Simulation summary

TM gives LiRhSe2 in R-3m, no. 166 a formation energy of -0.70 eV/atom.
rMS-RPBEl predicts that Hg2GaAl in C2/m has a formation energy of 0.05 eV/atom.
DFT-PBEsol predicts that WRh2Al in I4/mmm has a formation energy of -0.40 eV/atom.
HSE06+D3(BJ) predicts that Cu2TeI2Br4 in P-1, no. 2 has a formation energy of -0.51 eV/atom.
MS1 predicts that Nb2PdSi2 in Immm, no. 71 has a formation energy of -0.64 eV/atom.
optB88-vdW predicts that Ca2YGa3 in P4/mmm, no. 123 has a formation energy of -0.56 eV/atom.
DFT (LDA) gives TaAlSi in Fdd2, no. 43 a formation energy of -0.41 eV/atom.
DFT-PBEsol gives VFe2ScN in P4/mmm, no. 123 a formation energy of -0.40 eV/atom.
DFT-r2SCAN predicts that Pt5Ag in P4/mmm, no. 123 has a formation energy of 0.00 eV/atom.
DFT-HSE06 predicts that Zn2InN in R-3m, no. 166 has a formation energy of 0.22 eV/atom.
DFT-PBEsol predicts that MgCdZnO3 in Cm, no. 8 has a formation energy of -1.70 eV/atom.
MS-PBEl gives Ag2Ga2Te3S in C2 (remark: doubtful: it includes the strain energy of another functional's geometry) a formation energy of -0.30 eV/atom.